1. amorphous InGaZnO4 with a low mass density of 5.24 g cm⁻³, O atom (bonded to 2 In and 1 Ga; 3.36 Å from the defect) at interstitial H (charge -1; as a hydroxyl; nearest metals Ga at 2.4 Å, Zn at 2.5 Å, Ga at 3.1 Å, Ga at 3.6 Å and Zn at 3.6 Å): DFT-r2SCAN (remark: not checked against measurements; a learned potential made the glass; it may ionize in a larger cell; metals trap two of the electrons, and in HSE06 such forms are almost never as stable as charge +1; includes a lasting rearrangement of the glass; without the cell's charged background, about 0.2 eV higher per unit of positive charge; with the core hole its sign may differ) initial-state O 1s core-level binding energy shift relative to the O average in the defect-free film -0.05 eV, initial-state O 1s core-level shift (CLS) from the same atom's binding energy in the pristine structure -0.01 eV